First-principles data

When a slab model of the monoclinic ZrO2 (100) surface (P21/c, free-standing, 7 cation layers) (pristine surface) is calculated with PBEsol on r²SCAN+rVV10 geometries (remark: not checked against measurements), the surface energy σ (mean of both faces) is 1.83 J/m², the ΔE vs. bulk monoclinic (P21/c) is 452.4 meV per cation and the absolute vacuum-level difference between the two surfaces is 0.25 eV.
When a freestanding (101)-oriented tetragonal HfO2 (P42/nmc) thin film with a thickness of 5 cation layers (indices based on a 3.6 × 3.6 × 5.2 Å unit cell, -3% in-plane biaxial strain, no adsorbates) is calculated with one-shot HSE06 on r²SCAN+rVV10 orbitals and geometries (remark: not checked against measurements), the surface energy σ (mean of both faces, relative to the equally strained crystal) is 1.22 J/m², the energy relative to the unstrained bulk monoclinic (P21/c) phase is 448.3 meV per cation and the energy of the equally strained parent crystal relative to the unstrained bulk monoclinic (P21/c) phase is 127.6 meV per cation.
We ran optB88-vdW//rev-vdW-DF2 on the (001) surface of ZrAl3 (I4/mmm, No. 139) (outer planes as cut: Al/Zr/Al2/Zr at depths of 0.0/0.1/2.2/4.2 Å, axes: 4.0 × 4.0 × 17.3 Å) (remark: not checked against measurements) and found that its surface energy σ (at mid-range chemical potentials) is 1.77 J/m².
When a freestanding (101)-oriented tetragonal Hf0.5Zr0.5O2 (P42/nmc) thin film with a thickness of 5 cation layers (3.6 × 3.6 × 5.2 Å cell setting, Hf/Zr ordered in alternate layers, substitutional NH on 4 O site(s) per 45 Å² of each surface) is calculated with r²SCAN+rVV10 (remark: not checked against measurements), the surface energy σ (mean of both faces, relative to the crystal and free NH3 and H2O at 0 K) is 3.08 J/m², the E_form referenced to monoclinic P21/c bulk and free molecular NH3 and H2O at 0 K is 962.4 meV per cation, the E_rel of the parent crystal (reference: bulk monoclinic P21/c) is 94.9 meV per cation and the energy per O-to-NH exchange on the clean film by reaction with NH3 and loss of H2O (products minus reactants) is 1.108 eV.
When a freestanding anatase (I41/amd) TiO2 (001) slab with 6 cation layers (2×2 in-plane cell, uptake of 3 HCl per face per 57 Å²) is calculated with r²SCAN+rVV10 (remark: not checked against measurements), the surface energy σ (mean of both faces, relative to the crystal and free HCl at 0 K) is 0.10 J/m² and the adsorption energy per HCl relative to the bare film (negative if favorable) is -1.488 eV.
When a freestanding (0001)-oriented α-Ga2O3 (corundum structure, R-3c) film 4 cation layers thick (bare slab, Miller indices for a 5.0 × 5.0 × 13.4 Å cell) is calculated with LDA on r²SCAN+rVV10 geometries (remark: not checked against measurements), the surface energy σ (mean of both faces) is 1.30 J/m², the energy relative to the bulk β (C2/m) phase is 430.0 meV per cation, the energy of the crystal that it was cut from relative to the bulk β (C2/m) phase is -6.1 meV per cation and the absolute vacuum-level difference between the two surfaces is 0.00 eV.
When a free-standing wurtzite (P6_3mc) ZnO(10-10) slab with 6 cation layers (2×1 in-plane cell, uptake of 2 HCl per face per 34 Å²) is calculated with r²SCAN on r²SCAN+rVV10 geometries (remark: not checked against measurements), the surface energy σ (mean of both faces, relative to the crystal and free HCl at 0 K) is -0.68 J/m², the energy relative to bulk wurtzite (P63mc) and isolated HCl at 0 K is -118.4 meV per cation and the adsorption energy per HCl relative to the bare film (negative if favorable) is -1.882 eV.